Computed values

According to DFT (r2SCAN), a Sc2Ti2Sn2O(100) slab [#139] (8.2 Å slab) has a density of states within about 0.2 eV of the Fermi level of 1.103 states/eV per atom.
According to DFT (r2SCAN), a Ga2BP3(010) slab [#8] (16.3 Å slab) has a calculated smallest direct gap of 1.018 eV.